Calculated properties

## Ta2Mo2Se5Te3 in P3m1, I substituting for Te (site 1 of 3), 1 in 9
HSE06 hybrid DFT results
D(E) averaged from about 0.4 eV below to about 0.4 eV above E_F: 0.208 states/eV per atom
largest single-site spin moment (m_max): 0.485 Bohr magnetons

## Ba2HfNbO6 in I4/mmm, Se substituting for O, 1 in 18
GGA-PBEsol results
D(E) averaged from about 0.4 eV below to about 0.4 eV above E_F: 0.242 states/eV per atom

## AuSb in R3̄m, Bi atom occupying a Sb lattice site, 1/14 substitution
vdW-DF results
D(E) averaged from about 0.4 eV below to about 0.4 eV above E_F: 0.457 states/eV per atom

## Ba₂AgAu₄Sb₃ in C222, Pt atom occupying an Au lattice site (site 3 of 3), 1/12 substitution
r2SCAN meta-GGA results
D(E) averaged from about 0.4 eV below to about 0.4 eV above E_F: 0.293 states/eV per atom

## Ti₃Ir in Immm
mBEEF results
D(E) averaged from about 0.4 eV below to about 0.4 eV above E_F: 0.990 states/eV per atom

## MgLaNi₂P₂ in P3̄m1, Li atom occupying a Mg lattice site, 1/4 substitution
optPBE-vdW results
D(E) averaged from about 0.4 eV below to about 0.4 eV above E_F: 0.492 states/eV per atom

## Ba₂SrMgO in P4/mmm, K atom occupying a Ba lattice site, 1/12 substitution
HSE06 hybrid DFT results
D(E) averaged from about 0.4 eV below to about 0.4 eV above E_F: 0.593 states/eV per atom

## Pd₇Cu₃ in C2/m, neutral missing Cu atom (next to 2 Cu and 10 Pd), 30-atom supercell
HSE06 hybrid DFT results
D(E) averaged from about 0.4 eV below to about 0.4 eV above E_F: 0.629 states/eV per atom

## Hf4FeZn3 in P4/mmm, neutral Hf vacancy (14-fold site), 32-atom cell
GGA-PBEsol results
D(E) averaged from about 0.4 eV below to about 0.4 eV above E_F: 0.669 states/eV per atom
spin polarization near the Fermi level: 4.02 %
largest single-site spin moment (m_max): 0.509 Bohr magnetons

## Mg₂Ni₃As in P6₃/mmc, In atom occupying a Mg lattice site, 1/12 substitution
AM05 results
D(E) averaged from about 0.4 eV below to about 0.4 eV above E_F: 0.528 states/eV per atom

## Zr₃Co₂PdAl₃ in P31m, neutral antisite Al on the Co sublattice, 27-atom supercell
GGA-PBEsol results
D(E) averaged from about 0.4 eV below to about 0.4 eV above E_F: 0.517 states/eV per atom

## D022 Pd₃In, Y atom occupying an In lattice site, 12.5% Y-doped
GGA-PBEsol results
D(E) averaged from about 0.4 eV below to about 0.4 eV above E_F: 0.566 states/eV per atom

## TiNbAl₂ in I4̄m2, Si atom occupying an Al lattice site (site 1 of 2), 1/18 substitution
BEEF-vdW results
D(E) averaged from about 0.4 eV below to about 0.4 eV above E_F: 0.676 states/eV per atom

## PdAu₆Cu in P4/mmm, neutral antisite Au on the Cu sublattice, 32-atom supercell
HSE06 hybrid DFT results
D(E) averaged from about 0.4 eV below to about 0.4 eV above E_F: 0.243 states/eV per atom

## Mg₃Y₄Co₂ in P2/m
optB88-vdW results
D(E) averaged from about 0.4 eV below to about 0.4 eV above E_F: 0.929 states/eV per atom

## La₈Bi₃Te₄Se in R3̄m, Sb atom occupying a Bi lattice site, 1/6 substitution
HSE06 hybrid DFT results
D(E) averaged from about 0.4 eV below to about 0.4 eV above E_F: 0.424 states/eV per atom

## Pd₉GaSn₂ in P4/mmm, Zn atom occupying a Pd lattice site (site 4 of 4), 11.1% Zn-doped
HSE06 hybrid DFT results
D(E) averaged from about 0.4 eV below to about 0.4 eV above E_F: 0.221 states/eV per atom

## Mn₄AuC₂As in P6̄m2
r2SCAN meta-GGA results
D(E) averaged from about 0.4 eV below to about 0.4 eV above E_F: 0.430 states/eV per atom
spin polarization near the Fermi level: -14.93 %
largest single-site spin moment (m_max): 2.739 Bohr magnetons

## HfSnS₂ in R3̄m
HSE06 hybrid DFT results
D(E) averaged from about 0.4 eV below to about 0.4 eV above E_F: 0.387 states/eV per atom

## YbAgIn₂ in Cmcm
HSE06 hybrid DFT results
D(E) averaged from about 0.4 eV below to about 0.4 eV above E_F: 0.280 states/eV per atom

## La2AgSi in P21/m, neutral La-on-Ag antisite, 32-atom cell
TM results
D(E) averaged from about 0.4 eV below to about 0.4 eV above E_F: 0.983 states/eV per atom

## Zr6C3O2 in C2/m
AM05 results
D(E) averaged from about 0.4 eV below to about 0.4 eV above E_F: 0.308 states/eV per atom

## La₂Pt₃Al₄Sn in P4̄m2, neutral missing Al atom (site 3 of 3), 30-atom supercell
HSE06 hybrid DFT results
D(E) averaged from about 0.4 eV below to about 0.4 eV above E_F: 0.508 states/eV per atom

## Mo₆PtNi in P4/mmm
DFT-LDA results
D(E) averaged from about 0.4 eV below to about 0.4 eV above E_F: 0.899 states/eV per atom

## MoNiAl₁₀ in R3̄, Fe atom occupying a Ni lattice site, 1/4 substitution
DFT-LDA results
D(E) averaged from about 0.4 eV below to about 0.4 eV above E_F: 0.494 states/eV per atom

## Ni₂AgIn₃ in Cmmm, Au atom occupying an Ag lattice site, 1/6 substitution
HISS results
D(E) averaged from about 0.4 eV below to about 0.4 eV above E_F: 0.291 states/eV per atom

## Ba₂CaPt₇Al₂ in C2/m
GGA-PBEsol results
D(E) averaged from about 0.4 eV below to about 0.4 eV above E_F: 0.390 states/eV per atom

## Au₃Cu₄ in Fmmm
SCAN+rVV10 results
D(E) averaged from about 0.4 eV below to about 0.4 eV above E_F: 0.275 states/eV per atom

## Ta₂WMoSe₈ in P1
HSE06 hybrid DFT results
remark: doubtful: the cells may differ in a second way, such as a distortion that only some of them made, so their differences needn't come from the stated change
D(E) averaged from about 0.4 eV below to about 0.4 eV above E_F: 0.338 states/eV per atom

## SnGe₂Si₅ in P3m1
DFT-LDA results
D(E) averaged from about 0.4 eV below to about 0.4 eV above E_F: 0.119 states/eV per atom

## Sc4PAsBi2 in Imma
TASK results
D(E) averaged from about 0.4 eV below to about 0.4 eV above E_F: 0.148 states/eV per atom

## TiNbW₄N₆ in Pmm2, P atom occupying a N lattice site (site 1 of 4), 1/12 substitution
HSE03+SOC results
D(E) averaged from about 0.4 eV below to about 0.4 eV above E_F: 0.353 states/eV per atom